[r2SCAN+rVV10] 16-formula-unit rock-salt MgO supercell with 2 Sc_Mg and 1 V_Mg, most stable configuration found, relaxed to zero stress, Fmm2 symmetry (remark: not checked against measurements): average Mg–ligand bond length = 2.102 Å, minimum first-shell bond length R_min of Mg = 1.970 Å, effective coordination number (ECN) of magnesium = 5.9, maximum Mg displacement from the ideal position = 0.12 Å, average Sc–ligand bond length = 2.088 Å, minimum first-shell bond length R_min of Sc = 2.031 Å